Simulation summary

crystal & system & functional & remark & O K-edge absorption onset at a cross section of 0.25 Mb [eV] & E$_{centroid}$ (O K-edge XAS, 528–548 eV) [eV] & position of the 1st of 3 absorption peaks at the O K edge [eV] & position of the 2nd of 3 oxygen K-edge absorption peaks [eV] & O K-edge XAS peak energy E$_{peak}$ (3rd of 3) [eV] \\
\hline
InGaZnO$_{4}$ (amorphous, low density, 5.24 g/cm³) & O atom (neighbours Ga at 1.88 Å (which has 4 O), Ga at 1.90 Å (4 O), Zn at 1.98 Å (4 O)), no defects, quench #2, broadening = 1 eV, energy calibrated to expt. ZnO peak & r²SCAN with a full core hole & such values missed their lab check; a learned potential made the glass & 532.31 & 538.52 & 534.7 & 538.1 & 544.0 \\